* amorphous mixed oxide of indium, gallium and zinc in the atomic proportions 3:1:2, Zn atom (neighbours O at 1.91, 1.98 and 2.00 Å; H at 1.67 Å; nearest metal Zn at 2.86 Å; 1.67 Å from the defect) at an O vacancy holding one H (charge -1; as H on metal; the missing O was bonded to 1 In and 2 Zn; nearest metals Zn at 1.8 Å, In at 1.9 Å, Zn at 1.9 Å, In at 3.1 Å and Ga at 3.5 Å): r2SCAN (remark: not checked against measurements; a learned potential made the glass; it may ionize in a larger cell; metals trap two of the electrons, and in HSE06 such forms are almost never as stable as charge +1; without the cell's charged background, about 0.2 eV higher per unit of positive charge; with the core hole its sign may differ) initial-state Zn 1s binding-energy shift (relative to its element's mean in the defect-free film) 0.41 eV, initial-state Zn 1s binding-energy shift (relative to the same atom without the defect) 0.79 eV
* hafnon (HfSiO4), P–vacancy defect pair (P_Si–V_O), charge 0, spin 1/2, about Cs symmetry, nucleus: Hf with 7 O at 2.11 to 2.26 Å, with the most spin: r2SCAN on HSE06 geometries (remark: hardly checked against measurements for such a metal; this charge is never the stable one; the orbital term is left out, and may be large; the isotropic part lacks core polarization) isotropic ¹⁷⁷Hf hyperfine coupling a 85.0 MHz, axial ¹⁷⁷Hf hyperfine coupling b (A∥ = a + 2b) 9.04 MHz
* H-terminated Si(110) (one H per surface Si atom), reaction Si-H* + AlMe3 → Si-AlMe2* + CH4 (ligand exchange on a hydrogen-ended surface), A_cell = 1.25 nm²: transition-state theory on RPBE//r2SCAN+rVV10 (remark: not checked against measurements) log10 of the rate of crossing the barrier in s⁻¹ (from the gas at 1 Torr, per free site, 100 °C) -19.7, log10 of the rate of crossing the barrier in s⁻¹ (from the gas at 1 Torr, per free site, 200 °C) -15.5, log10 of the rate of crossing the barrier in s⁻¹ (from the gas at 1 Torr, per free site, 300 °C) -12.7, log10 of the rate of crossing the barrier in s⁻¹ (from the gas at 1 Torr, per free site, 400 °C) -10.8
* HfZrO4 (space group Pc), N–Si defect pair (N_O–Si_Hf), polar orthorhombic phase, Hf and Zr in alternate (001) planes, charge 0, spin 1/2, on the O site with 2 Hf and 1 Zr at a mean 2.11 Å, about C1 symmetry, nucleus: Hf with 6 O at 2.10 to 2.22 Å and 1 N at 2.25 Å, 2.25 Å from the atom with the most spin: DD-PBE0 on HSE06 geometries (remark: this charge is never the stable one) net spin on the atom (in its Voronoi cell) -0.003 electrons
* quartz (SiO2) (space group P3221), B–K defect pair (B_Si–K_i), charge +1, spin 1/2, about C1 symmetry, nucleus: K with 7 O at 2.44 to 2.93 Å, part of the defect, 2.44 Å from the atom with the most spin: HSE06 (remark: the isotropic part lacks core polarization) isotropic ³⁹K hyperfine coupling a -1.59 MHz, axial ³⁹K hyperfine coupling b (A∥ = a + 2b) 0.10 MHz
* monoclinic HfO2 (space group P21/c), S on O's site next to Sn on Hf's site, charge -2, on the O site with 3 Hf at 2.04 to 2.14 Å, atom: Hf with 6 O at 2.08 to 2.29 Å and 1 S at 2.38 Å, 2.4 Å from the defect: PBEsol ΔSCF on r2SCAN geometries (remark: such values missed their lab check, which had only other elements; the frozen core may make Hf's shifts 10 to 20% too large) core-level Hf 4f binding-energy shift (relative to the perfect crystal) -0.76 eV
* pristine Ti(0001), ordered monolayer of the phosphonic acid C10H6F17O3P (R-PO(OH)2 → RPO3H* + ½ H2, R = 1H,1H,2H,2H-perfluorodecyl), 2.25 × 10¹⁴ molecules/cm², 1 per cell: rev-vdW-DF2 (remark: this kind of calculation missed its lab check; r2SCAN+rVV10's magnetism here may be an artefact; such changes were mostly too negative; without spin, though the layer may be magnetic) change in work function on coating -0.82 eV
* reaction of PtF6 gas with 3 HCHO gas to form solid platinum, 3 CO(g) and 6 HF(g): ωB97M(2) with measured sublimation enthalpies (remark: the same calculation in ωB97M-V missed its lab check) reaction enthalpy at 298 K -10.78 eV
* w-AlN, Li–Y defect pair (Li_Al–Y_Al), charge -1, spin 1/2, about Cs symmetry, nucleus: N with 2 Al at 1.84 Å, 1 Y at 2.16 Å and 1 Li at 2.18 Å, with the most spin: HSE06 net p spin on the atom (in its PAW sphere) 0.467 electrons
* clean In2O3(111) (bixbyite, space group Ia-3), reacted H2S (split into SH (on In) and H (on O)), adsorbed at a surface density of 0.56 × 10¹⁴ per cm²: r2SCAN on r2SCAN+rVV10 geometries (remark: other products may be lower) shift of the vacuum level by the adsorbate (relative to the adsorbate-free surface) -0.18 eV
* polar o-Hf0.5Zr0.5O2 co-doped on the cation sublattice with Sc (12.5%) and Mo (6.25%), fully relaxed, single Hf13Zr13Sc4Mo2O64 SQS: r2SCAN (remark: not checked against measurements) mean optical permittivity 5.04
* amorphous InGaO_x (In/Ga = 2/1), O atom (bonded to 2 In and 1 Ga; 2.77 Å from the defect) at interstitial H (charge -1; as H on metal; nearest metals In at 1.8 Å, In at 2.0 Å, In at 3.0 Å, In at 3.4 Å and Ga at 3.5 Å): r2SCAN (remark: not checked against measurements; a learned potential made the glass; usually not the lowest form at this charge; includes a lasting rearrangement of the glass; without the cell's charged background, about 0.2 eV higher per unit of positive charge; with the core hole its sign may differ) initial-state O 1s binding-energy shift (relative to its element's mean in the defect-free film) -0.12 eV, initial-state O 1s binding-energy shift (relative to the same atom without the defect) -0.04 eV
* alpha-Al2O3 (space group R-3c), Ge–Ge defect pair (Ge_Al–Ge_Al), charge 0, atom: Ge with 6 O at 2.04 to 2.39 Å, part of the defect: PBEsol ΔSCF on r2SCAN geometries (remark: such values missed their lab check) core-level Ge 2p binding-energy shift (relative to Ge on Al's site at charge +1) -2.33 eV
* gas-phase reaction Ir(hfac)(CO)2 + CH3OH → IrH(CH3O)(hfac)(CO)2, hfac: hexafluoroacetylacetonate: ωB97X-D3(BJ) Hirshfeld charge on the Ir in the first reactant 0.10 e, O-H distance (reacting bond in the second reactant) 0.96 Å, O-H Mayer bond order (reacting bond in the second reactant) 0.98, Hirshfeld charge on the O in the second reactant -0.26 e
* 2H-MoS2 (space group P63/mmc), Ti on Mo's site next to a vacancy of S, 2H polytype, at the measured lattice, charge 0: r2SCAN (remark: such values missed their lab check, which had only other elements; the ground state's spin is unsure) initial-state Mo 3d binding-energy shift from the perfect crystal (mean over 2 atoms 4.0 Å from the defect's centre) -0.23 eV, initial-state S 2p binding-energy shift from the perfect crystal (mean over 2 atoms 4.1 Å from the defect's centre) -0.09 eV
* reaction Ti(CH3)(Cp)* → Ti(Cp)* + CH3* on Si/Ti-terminated C54-TiSi2(131) (axes a < b < c): rev-vdW-DF2 Ti-C distance in the transition state (breaking bond) 3.96 Å, magnitude of the transition state's imaginary frequency (rigid slab) 21 cm-1, net Bader charge on the adsorbate in the transition state 0.15 e, zero-point correction to the forward barrier -0.03 eV
* aqueous conversion of [Mn(C2HO4)(H2O)4]⁺ (octahedral, sextet, ligand bound by 2 carboxyl O, protonated at carboxyl O) to [Mn(C2HO4)(H2O)5]⁺ (octahedral, sextet, ligand bound by 1 carboxyl O, protonated at carboxyl O), balanced by liquid water; ligand, in any protonation state: oxalate: ωB97M-V/SMD//B3LYP-D4 with no outer waters (remark: not checked against measurements) standard Gibbs energy change at 25 °C 5.4 kJ/mol
* amorphous GaZnO_x (Ga/Zn = 2/1), O atom (of a hydroxyl; neighbours Ga at 1.89 Å (which has 5 O), Zn at 1.95 Å (4 O); H at 0.968 Å; 0.97 Å from the defect) at interstitial H (charge +1; as a hydroxyl; nearest metals Zn at 2.4 Å, Ga at 2.4 Å, Ga at 2.6 Å, Zn at 2.6 Å and Ga at 2.8 Å): r2SCAN with a full core hole (remark: such values missed their lab check; a learned potential made the glass; includes a lasting rearrangement of the glass) shift of the onset of the O K-edge absorption (relative to the same atom without the defect) 1.99 eV, shift of the centroid of the O K-edge absorption (relative to the same atom without the defect) 0.77 eV
* amorphous In-Ga-Zn oxide (In:Ga:Zn = 3:1:1), O atom (bonded to 2 In and 2 Zn; to 1 In and 2 Zn without the defect; 3.27 Å from the defect) at an O vacancy (charge 0; the missing O was bonded to 2 In and 2 Zn; nearest metals Zn at 1.5 Å, In at 1.9 Å, In at 2.3 Å, Zn at 2.3 Å and Zn at 3.5 Å): HSE06 on r2SCAN geometries (remark: such values missed their lab check; a learned potential made the glass; it may ionize in a larger cell) quadrupole coupling C_Q of ¹⁷O 3.81 MHz
* monolayer Ga2SSe2 in the α-In2Se3 structure with atomic sequence S–Ga–Se–Ga–Se from bottom to top, polar form: fourfold metal down, structure: reversed, fourfold metal up, lattice of the polar form: LDA (remark: not checked against measurements) theoretical band gap 1.22 eV
* V_P near the interface of an Al2O3 layer on the In-terminated InP(001) surface, 1.9 Å into the InP from interface 2, the lower cation-terminated (001) face of InP against Al2O3, at a site bonded to 4 In: HSE06 (remark: one site in one model) net spin moment (charge state -3) 0.00 μB, shortest distance across the vacancy, In-In (charge state -3) 3.04 Å
* F-terminated Ge(110) (one F per surface Ge atom), etch step (*Ge)GeF3 + H2O(g) → *GeH + GeF3(OH)(g) (H2O breaking the last Ge-Ge back bond; once the site has reacted with 2 F2), A_cell = 1.36 nm²: r2SCAN+rVV10 (remark: this method missed its lab check on barriers; a higher saddle may lie on the way; may include the relief of strain in an etched pit; other bonds change too; the saddle covers only a later part of the step; the saddle covers only part of the step) reverse barrier (from the adsorbed products) 0.78 eV
* amorphous mixed oxide of indium, gallium and zinc in the atomic proportions 2:1:3, Zn atom (neighbours O at 1.96, 1.97, 2.02 and 2.06 Å; nearest metal Zn at 2.67 Å), pristine, quenched model 3: HSE06 ΔSCF on r2SCAN geometries (remark: not checked against measurements; a learned potential made the glass) core-level Zn 2p binding-energy shift (relative to its element's mean in the defect-free film) 0.40 eV
* diffusion of the Ta vacancy along the (10-11) twin boundary in WC-type TaN: RPBE (remark: not checked against measurements) migration barrier (along [1-210]) 2.00 eV, migration barrier (along [10-1-2]) 3.73 eV, migration barrier in the easiest direction minus the bulk's 0.29 eV, migration barrier in the easiest direction minus the bulk's, plus the segregation energy -0.77 eV
* LiF(100), ligand transfer F* + HfCl4 → Cl* + HfFCl3, which hands Cl to a top Li atom (originally bonded to 5 F), 1.18 nm² cell: rev-vdW-DF2//r2SCAN+rVV10 (remark: r2SCAN+rVV10 missed its lab check on barriers; no saddle was found) activation barrier (from the adsorbed state) 0.92 eV
* decomposition of SiH4* to SiH3* + H* on Ni/Si-terminated NiSi(111) preloaded with 1.9 (EtCp)/nm², slab cell with a surface area of 1.54 nm²: harmonic transition-state theory on RPBE//rev-vdW-DF2 (remark: the saddle has no imaginary mode on a rigid slab) log10 of the backward rate constant in s⁻¹ (300 °C, per site at unit coverages) -0.6, log10 of the reaction probability per collision from the gas (300 °C, if the layer doesn't block it) -7.1
* Ga7AlAs8 (space group F-43m), interstitial Na, ordered alloy, elemental reference states for all atomic chemical potentials: rev-vdW-DF2 with HSE06 band edges (remark: a lower state may be missing; not checked against measurements) formation energy with Fermi level in mid gap 0.74 eV, most stable charge with Fermi level in mid gap 1 e
* the reaction EtCpH* → (EtCp)* + H* on Al-terminated Ni2Al3(10-11), EtCpH: 1-ethylcyclopentadiene: harmonic transition-state theory on RPBE//rev-vdW-DF2 log10 of the forward rate constant in s⁻¹ (200 °C) 9.8, log10 of the forward rate constant in s⁻¹ (300 °C) 10.5, log10 of the forward rate constant in s⁻¹ (400 °C) 11.0, log10 of the backward rate constant in s⁻¹ (300 °C, per site at unit coverages) 6.7, log10 of the reaction probability per collision from the gas (300 °C) -2.1
* rutile SnO2(110) hydroxylated to 4.7 terminal OH and 4.7 bridging OH per nm², surface O atom (bonded to 2 Sn, and to In of the adsorbate; 0.7 Å below the adsorbate-free surface's top heavy atom; one of 2 alike) beside the adsorbed product of the step O-H* + O-InMe2* → (O)2InMe* + CH4 (earlier: InMe3 binds at O-H and loses Me as CH4), adsorbed at a surface density of 0.78 × 10¹⁴ per cm²: r2SCAN on r2SCAN+rVV10 geometries (remark: the product may have lower forms) Bader charge of O (ground state) -1.27 e, Bader charge of O (with the core hole, counting its charge) -0.79 e
* β-Si3N4(0001) with 6.0 NH2 and 6.0 NH per nm², loss peak (mostly the bend of NH bonded to Hf and Si) in the infrared difference spectrum (after less before, reacting groups only, field normal to the surface, 20 cm-1 line width) of the step N-Hf(NH2)(NEtMe)2* + NH3 → N-Hf(NH2)2(NEtMe)* + HNEtMe (earlier: Hf(NEtMe)4 binds at N-H and loses NEtMe as HNEtMe, then NH3 replaces the grafted group's NEtMe with NH2, releasing HNEtMe), 1.5 nm² cell: r2SCAN+rVV10 (remark: not checked against measurements; the product may have lower forms) infrared intensity lost (per cell, as that of one line of the same height) 110 km/mol
* bare, unpassivated (100) MgO, surface O atom (bonded to 4 Mg, and to W of the adsorbate; 0.5 Å above the adsorbate-free surface's top heavy atom) beside intact adsorbed W(NtBu)2(NMe2)2, adsorbed at a surface density of 0.57 × 10¹⁴ per cm²: PBEsol ΔSCF on r2SCAN+rVV10 geometries (remark: its lab check passed, but had no case like this) core-level O 1s binding energy (from the vacuum level of the adsorbate-free surface, calibrated to one measured line) 534.42 eV, core-level O 1s binding-energy shift (relative to the substrate's own line) 0.38 eV
* Sb2Te3, PKA on the Te sublattice, Bi2Te3-type, 6 Sb nearest neighbours, 140 atoms, 0 K, lattice fixed at r2SCAN+rVV10, PKA launched about 3° off [11-20], 45° away from a bonded neighbour, passing 0.2 Å from the Te atom lying 4.3 Å ahead: r2SCAN molecular dynamics farthest excursion of the struck atom (after a recoil of 6.91 eV) 1.83 Å, farthest excursion of the struck atom (after a recoil of 9.95 eV) 2.21 Å, farthest excursion of the struck atom (after a recoil of 11.9 eV) 2.35 Å, farthest excursion of the struck atom (after a recoil of 14.3 eV) 2.49 Å, farthest excursion of the struck atom (after a recoil of 17.2 eV) 2.89 Å, farthest excursion of the struck atom (after a recoil of 20.6 eV) 3.67 Å